r²SCAN predicts that trigonal As2 O8 Sc1 Tl3 [P-3m1] has a hull distance of 28 meV per atom, an E_coh of 4.48 eV atom⁻¹, a mass per unit volume of 6.84 g/cm³ and an E_form (SOC) of -1.669 eV atom⁻¹. r2SCAN+rVV10 gives orthorhombic As1 Te1 Y1 [Pnma] a principal component of the electric field gradient at the tellurium site of 5.70 ×10²¹ V/m² and an EFG asymmetry parameter η at the Te site of 0.31. r²SCAN predicts that orthorhombic Fe6 Ga6 Ti1 [Immm] has a theoretical Eg of 0.0 eV. r²SCAN predicts that BaPd2SnSb [P4/nmm] has a number of 5p electrons per barium atom in filled states of 6.0, an occupied Ba 5p band center relative to the Fermi level of -13.36 eV, a number of 4d electrons per palladium atom in filled states of 9.4, an occupied Pd 4d band center relative to the Fermi level of -3.10 eV, a number of 5s electrons per tin atom in filled states of 1.5 and an occupied Sn 5s band center relative to the Fermi level of -7.29 eV. r²SCAN predicts that hexagonal Co1 Ga3 Ge2 La3 [P-62m] has a principal component of the electric field gradient at the germanium site of -14.6 ×10²¹ V/m², an EFG asymmetry parameter η at the Ge site of 0.00, a magnitude of e²qQ/h at the Ge site of 69.1 MHz and a highest NQR transition frequency for Ge of 11.5 MHz. r2SCAN shifted to the HSE06 gap + spin-orbit coupling gives cubic Bi1 La1 Ni1 [F-43m] a static refractive index n(0) of 4.24, an ion-clamped dielectric constant of 18.0, an index of refraction at 589 nm of 4.47, a photon energy hν at the 1 per micron onset of direct absorption of 1.25 eV, a theoretical absorption onset relative to the band gap of 0.80 eV and a photon energy hν at the 10 per micron onset of direct absorption of 1.42 eV. r²SCAN gives Sr2Au3InAl4 [P-4m2] a ρλ figure of merit along the worst transport axis of 30.6 ×10⁻¹⁶ Ω m². r²SCAN predicts that orthorhombic B2 Co5 Zr1 [Immm] has a principal component of the electric field gradient at the zirconium site of -3.18 ×10²¹ V/m², an EFG asymmetry parameter η at the Zr site of 0.19, a magnitude of e²qQ/h at the Zr site of 13.5 MHz, a highest NQR transition frequency for Zr of 4.03 MHz, a principal component of the electric field gradient at the boron site of 0.45 ×10²¹ V/m² and an EFG asymmetry parameter η at the B site of 0.09.